Simulation summary

| Crystal | Space group | Case | Functional | Density of states within about 0.4 eV of the Fermi energy [states/eV per atom] |
|---|---|---|---|---|
| Hf$_3$CP | #63 | B$_{C}$, substitution level 1/6 | r2SCAN | 0.370 |